Calculated properties

GdRu$_{2}$SiC in Cmcm, orthorhombic
functional: DFT (r2SCAN)
remark: metallic, and in good metals electrons carry most of the heat
Pugh ratio (K/G): 2.29
v$_{l}$: 5.89 km s⁻¹
transverse sound velocity: 3.09 km s⁻¹
average elastic wave velocity v$_{m}$: 3.46 km s⁻¹
Θ$_{D}$: 417 K
amorphous limit of the lattice thermal conductivity: 1.1 W/mK

Ba$_{6}$PtN in P-31m, trigonal
functional: r²SCAN+rVV10
heat of formation: -0.43 eV atom⁻¹

La$_{3}$AsO$_{3}$ in C2/m, monoclinic
functional: r²SCAN + SOC
energy separation of the spin-split valence bands: 0.00 meV
α (VB spin splitting): 0.00 eV Å
spin splitting Δ$_{CB}$: 0.00 meV
coefficient α of the linear-in-k spin splitting in the conduction band: 0.00 eV Å

NiPd$_{2}$B in Pmma, orthorhombic
functional: DFT (r2SCAN)
resistivity–mean free path product along the worst axis: 19.5 ×10⁻¹⁶ Ω m²